First-principles data

| Formula | Symmetry | System | experiment | Theory | Remark | Result |
|---|---|---|---|---|---|---|
| B2 ScPd(110) slab | - | - | - | GGA-PBEsol | - | WF 3.6 eV |
| YRuB$_{2}$ | Pnma, #62 | - | - | r²SCAN | - | volumetric mass density 7.06 g/cm^3; cohesive energy E$_{c}$ 6.35 eV/atom; DOS at E$_{F}$ 0.635 per eV per atom |
| BiGa$_{26}$N$_{27}$(311) slab | Fm-3m, #225 | - | - | r²SCAN | may be polar | surface formation energy 1.3 J m-2 |
| Hf$_{3}$Ge$_{2}$(100) slab | P4/mbm, #127 | - | - | r²SCAN | on (100), next to Hf | r2SCAN H$_{2}$O* dissociation barrier 0.06 eV; transition-state energy E$_{TS}$ for dissociative adsorption of H$_{2}$O (r²SCAN) -1.074 eV; r2SCAN final-state (FS) energy of H$_{2}$O split into neighbouring adsorbates -3.39 eV |
| MnFeB$_{2}$ | Amm2, #38 | - | - | r²SCAN | - | elongation of the Wulff shape 1.08; flatness of the Wulff construction 1.02; area fraction of the dominant facet family in the Wulff shape 62 %; surface energy weighted by Wulff facet area fractions 2.449 J m-2; E$_{form}$ (5 nm NP) -0.220 eV/atom; Wulff crystal sphericity 0.91 |
| Heusler Ni2ZrGa | Fm-3m | (311) surface, no spin | - | GGA-PBEsol | - | WF 4.2 eV |
| zirconium germanate(101) slab | I4$_{1}$/a, #88 | - | - | G0W0@r²SCAN, with the vacuum from r²SCAN | about 1.4 eV more on a face of like energy | G0W0 ionization potential 8.00 eV; E$_{vac}$ − E$_{CBM}$ (G_0W_0) 1.66 eV |
| CsBaI$_{3}$ | Cmcm, #63 | - | - | the study of doping limits (r²SCAN+rVV10, against HSE06's band edges) | - | p-type Fermi-level pinning energy above the valence-band maximum 0.71 eV |
| SrAg2Au | I4/mmm | (103) surface | - | GGA-PBEsol | - | WF 3.1 eV |
| Ni7Si3 | C2/m | - | - | r²SCAN | - | magnetic moment per atom 0.0 μ_B/atom |
| ZnGa$_{2}$GeN$_{4}$ | I-42m, #121 | - | - | a search for surface states (r²SCAN) | may differ on a face or cut of like energy | theoretical surface E$_{g}$ with a semi-local functional 1.85 eV |
| weberite-type Dy$_{3}$TaO$_{7}$ | C222$_{1}$, #20 | - | - | HSE | 4f levels left out | theoretical min. direct gap 5.36 eV; theoretical fundamental gap including spin–orbit effects 5.02 eV |
| B1 hafnium mononitride | - | - | density 13.8 g/cm³ (cubic, 298 K), cohesive energy 7.99 eV per atom (NaCl type) | r²SCAN | - | volumetric mass density 13.80 g/cm^3; energy above the convex hull of competing phases 39 meV atom⁻¹; cohesive energy E$_{c}$ 7.45 eV/atom; DOS at E$_{F}$ 0.30 per eV per atom |
| Ni$_{7}$AsP$_{2}$ | Cc, #9 | - | - | r²SCAN | - | volumetric mass density 7.98 g/cm^3; energy above the convex hull of competing phases 135 meV atom⁻¹; cohesive energy E$_{c}$ 4.49 eV/atom; DOS at E$_{F}$ 0.60 per eV per atom |
| BaLaCuTe$_{3}$ | Pnma, #62 | - | - | the study of doping limits (r²SCAN, against HSE06's band edges) | - | n-type doping limit below the CBM 0.25 eV; p-type Fermi-level pinning energy above the valence-band maximum 0.09 eV |
| ilmenite-type zinc metagermanate | R-3, #148 | - | - | r²SCAN | - | volumetric mass density 6.24 g/cm^3; energy above the convex hull of competing phases 16 meV atom⁻¹; cohesive energy E$_{c}$ 4.50 eV/atom |